DFT results

NdGa3(BO3)4 (#155) / HSE06 (remark: 4f levels left out) / calculated E_gap 6.6 eV
Ba2Ag2ThSe5 (#12) / AMSET (on HSE06's bands) / photodiode electron mobility μ_n 22.4 cm2/V·s / mobility μ_p of holes in the photodiode material 17.2 cm2/V·s
Sr4Tl2N (I41/amd) / r²SCAN / bulk modulus B_0 35 GPa
Cd4TeS3 (P-43m) / r²SCAN+rVV10 / largest longitudinal-mode acousto-optic figure of merit 8.45 10⁻¹⁵ s³/kg / max. Brillouin FOM (n⁷p²/ρv) 20.0 10⁻⁹ m² s/kg / mean refractive index change per unit pressure -3.47 10⁻³ per GPa / maximum stress-optic coefficient 34.34 per TPa
CaRh2O4 (#62) / HSE06 / phonon thermal conductivity in the direction of highest conductivity at 300 K from HSE06 Boltzmann transport calculations 40.61 W/m·K / HSE06 gain in phonon thermal conductivity at 300 K on removing isotope scattering 1.31 %
TmCuTe2 (#166) / HSE06 / phonon thermal conductivity in the direction of highest conductivity at 300 K from HSE06 Boltzmann transport calculations 2.74 W/m·K
Th3WN6 (Cmc21) / DD-r²SCANH with spin-orbit coupling / bandgap difference (lowest direct − fundamental, DD-r2SCANH) 0.15 eV
SrLa4Te5 (#87) / r²SCAN+rVV10 / bulk modulus B_0 56 GPa
LuAl3C3 (P63/mmc) / AMSET without the carriers' screening of phonons (r²SCAN's bands fitted to HSE06's, with spin-orbit coupling) / polar optical phonon (POP) fraction of intrinsic hole scattering at 900 K 99 % / best-to-worst-axis S²σ ratio at 900 K from AMSET, at the hole concentration that maximises the best-axis S²σ 48.2 / maximum p-type power factor along the best axis at 900 K from AMSET 13.9 μW/(cm K²) / electrical conductivity σ computed with AMSET for 10¹⁹ cm⁻³ hole doping at 900 K 26 S/cm / AMSET-calculated mobility at 900 K for a hole concentration of 10¹⁹ cm⁻³ 16 cm2/V·s
CaPd4Ge2 (#136) / linear response in r²SCAN / electron-phonon coupling parameter λ_el-ph 0.42
Ag2HgSnTe4 (#82) / HSE06 / calculated direct band gap 0.47 eV
TiGeO3 (#148) / HSE06+D3 (remark: with a line 92% as strong at 270 cm⁻¹) / strongest IR-active phonon frequency from the HSE06 hybrid functional 423 cm⁻¹